When Rb2Sb4O11 (C2/m, #12) is calculated with DFT-r2SCAN, the calculated bandgap energy is 2.81 eV.
When orthorhombic perovskite NaVF3 is calculated with DFT-HSE06, the calculated smallest valence-to-conduction band separation at the same k-point is 3.62 eV.
When CsMgVO4 (P21/m, #11) is calculated with r2SCAN + spin-orbit coupling, the energy separation of the spin-split valence bands is 0.00 meV, the valence-band spin-splitting strength α_v is 0.00 eV Å, the energy separation of the spin-split conduction bands is 0.00 meV and the k-linear conduction-band spin-splitting coefficient is 0.00 eV Å.
We ran DFT-r2SCAN on NbMn4Fe (F-43m, #216) and found that its lightness in the CIE L*a*b* color space is 83, its CIELAB a* (+ red, − green) is -1, its CIE 1976 b* coordinate is 2 and its chroma in the CIE L*a*b* colour space is 2.